Computed values

According to DFT (r2SCAN), the (0001) surface of TlPb2LaSnSe4S in R3m has a surface energy γ of 0.23 J m-2.